Computed values

Task: estimate the r2SCAN+rVV10 result for NaTlO<sub>2</sub> [No. 166].
Answer: formation energy per atom -1.26 eV per atom

Q: What does DFT-HSE06 give for K2ZnO2 [Ibam]?
A: The computed minimum vertical gap between the valence and conduction bands is 3.62 eV, the D<sub>calc</sub> is 3.44 g/cc and the formation energy with respect to competing phases is -16 meV/atom.
As measured, it has a density of 3.45 g/cm³ (single crystal, X-ray density).

Task: estimate the DFT-PBE result for Li<sub>5</sub>OBr<sub>3</sub> [No. 123].
Answer: D<sub>calc</sub> 3.12 g/cc and cohesion energy 3.28 eV per atom

Task: estimate the r2SCAN+U result for LiNiFeO3 [Pm].
Answer: magnetic moment per atom 0.00 Bohr magnetons per atom

Q: What does r2SCAN+D4 give for PH<sub>4</sub>Br [No. 129]?
A: The D<sub>calc</sub> is 2.48 g/cc and the formation energy with respect to competing phases is -120 meV/atom.
Measurements on it find a density of 2.292 g/cm³ (288 K, buoyancy).

Task: estimate the r2SCAN+U result for NiFe3O6 [P21].
Answer: formation energy per atom -1.48 eV per atom

Task: estimate the DFT-r2SCAN result for Ti<sub>4</sub>ReAl<sub>3</sub> [No. 139].
Answer: largest local moment 0.34 Bohr magnetons, magnetisation μ<sub>0M</sub> 0.16 T, magnitude of the spin polarization at the Fermi level 50 % and FM stabilisation energy against the most favourable competing order 4 meV per magnetic atom

Task: estimate the r2SCAN+rVV10 result for AgAuF<sub>4</sub> [No. 140].
Answer: formation energy per atom -1.29 eV per atom

Q: What does DFT-PBE give for Sr<sub>2</sub>FeO<sub>3</sub>Cl [No. 129]?
A: The D<sub>calc</sub> is 4.59 g/cc, the formation energy with respect to competing phases is -13 meV/atom and the cohesion energy is 4.99 eV per atom.

Task: estimate the r2SCAN+rVV10 result for Cu<sub>2</sub>ThSe<sub>3</sub> [No. 36].
Answer: formation energy per atom -1.07 eV per atom

Q: What does DFT-r2SCAN give for CsRbPtAs<sub>2</sub> [No. 87]?
A: The D<sub>calc</sub> is 5.32 g/cc, the formation energy with respect to competing phases is 78 meV/atom and the cohesion energy is 3.14 eV per atom.

Q: What does DFT-r2SCAN give for Gd3YSbAs3 [Pm-3m]?
A: The mean atomic volume is 26.7 Å³/atom.

Q: What does DFT-r2SCAN give for the VZn<sub>3</sub> (1 1 1) surface [No. 221]?
A: The surface energy σ is 1.95 J/m².

Q: What does DFT-r2SCAN give for Sc2Ni2Ge [Immm]?
A: The compression modulus is 126 GPa.

Q: What does r2SCAN+rVV10 give for Li<sub>2</sub>Pt<sub>2</sub>S<sub>5</sub> [No. 12]?
A: The formation energy per atom is -0.71 eV per atom.

Task: estimate the DFT-r2SCAN result for RbKO [P-43m].
Answer: formation energy per atom -1.10 eV per atom